{"formula": "HfSnO₄", "sg": "Amm2", "xc": "r²SCAN", "energy relative to competing phases [meV atom⁻¹]": 23}
{"formula": "Ba₂₆TmO₂₆N", "sg": "Fm3̄m", "xc": "r2SCAN0", "energy relative to competing phases [meV atom⁻¹]": 25}
{"formula": "Na₇Mg₈CdOF₂₃", "sg": "Pm", "xc": "r2SCAN+rVV10", "energy relative to competing phases [meV atom⁻¹]": 31}
{"formula": "PoS₂", "sg": "P3̄m1", "xc": "rev-vdW-DF2", "remark": "with spin-orbit coupling", "energy relative to competing phases [meV atom⁻¹]": 57}
{"formula": "LiTiW3Si8N16", "sg": "P63/mmc", "xc": "r²SCAN", "energy relative to competing phases [meV atom⁻¹]": 96, "cohesive energy Ec [eV/atom]": 6.08}
{"formula": "LaPd₃Si", "sg": "P4mm", "xc": "r²SCAN", "energy relative to competing phases [meV atom⁻¹]": -12, "density of states at the Fermi level [per eV per atom]": 0.55}
{"formula": "ScCo₄Si₂", "sg": "P4₂/mnm", "xc": "r²SCAN", "energy relative to competing phases [meV atom⁻¹]": 61, "density of states at the Fermi level [per eV per atom]": 0.66}
{"formula": "TlMg₁₃Te₇Se₇", "sg": "R3", "xc": "HSEsol", "energy relative to competing phases [meV atom⁻¹]": 81}
{"formula": "RbNi₁₂CuZn₉Sb₂", "sg": "P4/mmm", "xc": "r²SCAN", "energy relative to competing phases [meV atom⁻¹]": 23, "density of states at the Fermi level [per eV per atom]": 0.30}
{"formula": "HoAuO₂", "sg": "P6₃/mmc", "xc": "r²SCAN", "remark": "with spin-orbit coupling", "energy relative to competing phases [meV atom⁻¹]": 74}
{"formula": "ZnIn2SiAs4", "sg": "I-4", "xc": "r²SCAN", "energy relative to competing phases [meV atom⁻¹]": 15}
{"formula": "Mo₆Ni₃GaN₂", "sg": "R32", "xc": "r²SCAN", "energy relative to competing phases [meV atom⁻¹]": -12, "density of states at the Fermi level [per eV per atom]": 0.62}
{"formula": "BiScO₄", "sg": "P2/c", "xc": "r2SCAN+rVV10", "energy relative to competing phases [meV atom⁻¹]": 89}
{"formula": "In₇SiCAs₇S₃₂", "sg": "P1", "xc": "r2SCAN+rVV10", "energy relative to competing phases [meV atom⁻¹]": 122}
{"formula": "Sc₁₇Ti₄Ta₄C₂₁", "sg": "P1̄", "xc": "r²SCAN", "energy relative to competing phases [meV atom⁻¹]": 23, "density of states at the Fermi level [per eV per atom]": 0.21}
{"formula": "PbGd₈O₁₃", "sg": "P2₁/m", "xc": "r²SCAN", "energy relative to competing phases [meV atom⁻¹]": 47}
{"formula": "TlNbO4", "sg": "C2/c", "xc": "r²SCAN", "remark": "with spin-orbit coupling", "energy relative to competing phases [meV atom⁻¹]": 51}
{"formula": "herzenbergite (SnS)", "xc": "r2SCAN+rVV10", "energy relative to competing phases [meV atom⁻¹]": 30}
{"formula": "PbFe₇(SO₄)₈(OH)₇·H₂O", "sg": "P1", "xc": "r2SCAN+U+rVV10", "energy relative to competing phases [meV atom⁻¹]": 22}
{"formula": "Tl₂Zn₃Se₄", "sg": "P4̄m2", "xc": "r2SCAN+rVV10", "remark": "with spin-orbit coupling", "energy relative to competing phases [meV atom⁻¹]": 44}
{"formula": "Rb₃₁BaAcTi₇O₃₂", "sg": "P1", "xc": "r2SCANh", "energy relative to competing phases [meV atom⁻¹]": 18}
{"formula": "CaLaAlSi", "sg": "Amm2", "xc": "r²SCAN", "energy relative to competing phases [meV atom⁻¹]": 54, "density of states at the Fermi level [per eV per atom]": 0.43}
{"formula": "Sr₁₃YCu₂₇PdO₂₈", "sg": "P1", "xc": "B3LYP", "energy relative to competing phases [meV atom⁻¹]": 27}
{"formula": "Ti₈VB₁₈", "sg": "P6/mmm", "xc": "r²SCAN", "energy relative to competing phases [meV atom⁻¹]": 2, "density of states at the Fermi level [per eV per atom]": 0.21}